PBE predicts that NbHfN2 (P4/mmm) (with the lattice vectors of HfZrN2) (remark: doubtful) has a mean Fermi velocity of 7.856 10⁵ m/s. PBEsol gives InCd (Pmmn) (remark: doubtful) a mean Fermi velocity of 11.20 10⁵ m/s. PBE predicts that CuNi3 (I4/mmm) has a mean Fermi velocity of 2.124 10⁵ m/s, a spin polarisation near the Fermi level of -68.33 %, a largest spin moment on one atom of 0.554 μB, a Drude plasma energy (mean over directions) of 5.277 eV, a Drude plasma energy (in the basal plane) of 5.407 eV and a Drude plasma energy (along c) of 5.008 eV. LDA predicts that AlRh (P63/mmc) (remark: doubtful) has a mean Fermi velocity of 4.830 10⁵ m/s. r2SCAN gives SnNb3 (Pm-3m) (-0.5% (111) biaxial strain) (remark: doubtful) a mean Fermi velocity of 3.062 10⁵ m/s. PW91 gives ZnAg3 (Pm-3m) (with the lattice vectors of Hg3Zn) (remark: doubtful) a mean Fermi velocity of 9.926 10⁵ m/s. optB88-vdW predicts that Bi (P4/nmm) (P = 0.5 GPa) (remark: doubtful) has a mean Fermi velocity of 12.88 10⁵ m/s. LDA gives GaAlNAs (Pmm2) (+1.5% uniaxial strain along [100], other dimensions held) a mean Fermi velocity of 3.774 10⁵ m/s, an energy relative to the unstrained cell of 1.640 meV/atom and a uniaxial stress, positive in tension of 2.241 GPa. r2SCAN gives CsCl-type AuLi (Pm-3m) (remark: doubtful) a mean Fermi velocity of 10.20 10⁵ m/s. AM05 predicts that fcc NiH has a mean Fermi velocity of 4.302 10⁵ m/s, a shear modulus (Hill average) of 78.63 GPa, a Young's modulus (Hill average) of 210.7 GPa, an elastic constant C11 of 321.2 GPa, an elastic constant C12 of 168.5 GPa and an elastic constant C44 of 80.19 GPa. PBEsol gives ZrN (P63/mmc) (remark: doubtful) a mean Fermi velocity of 4.746 10⁵ m/s. LDA predicts that HfC (P63/mmc) (with the lattice vectors of HfN) (remark: doubtful) has a mean Fermi velocity of 4.649 10⁵ m/s. PBEsol predicts that L21 InCo2Fe (+3% equibiaxial strain in (001), other strain components zero) has a mean Fermi velocity of 4.861 10⁵ m/s, a largest spin moment on one atom of 2.839 μB, an energy relative to the unstrained cell of 25.71 meV/atom and a mean in-plane stress, positive in tension of 10.08 GPa. RPBE predicts that SnAu2Ag (F-43m) has a mean Fermi velocity of 9.657 10⁵ m/s. PBE gives L12 MgAg3 (remark: doubtful) a mean Fermi velocity of 12.02 10⁵ m/s. PBE gives ordered In0.75Ga0.25 (Cmmm) (remark: doubtful) a mean Fermi velocity of 10.15 10⁵ m/s. vdW-DF predicts that GaAuNI (R3m) (remark: doubtful) has a mean Fermi velocity of 5.868 10⁵ m/s. LAK predicts that ordered CeTe0.5S0.5 (P4/mmm) (+1% (100) biaxial strain) has a mean Fermi velocity of 3.691 10⁵ m/s and a largest spin moment on one atom of 1.124 μB. PBE gives FeCo (Pm-3m) (remark: doubtful) a mean Fermi velocity of 3.603 10⁵ m/s. revPBE predicts that In (Fm-3m) (remark: doubtful) has a mean Fermi velocity of 13.38 10⁵ m/s. PBE gives TiNiCuLi (P4mm) a mean Fermi velocity of 3.245 10⁵ m/s. r2SCAN gives 1T-GeSe2 (with the lattice vectors of SnSe2) a mean Fermi velocity of 2.888 10⁵ m/s. TPSS gives hcp Mg (initial structure: hcp) (remark: doubtful) a mean Fermi velocity of 8.881 10⁵ m/s. WC predicts that L11 NiCu (R-3m) (-2% biaxial strain in the (0001) plane) has a mean Fermi velocity of 3.799 10⁵ m/s and a largest spin moment on one atom of 0.000 μB.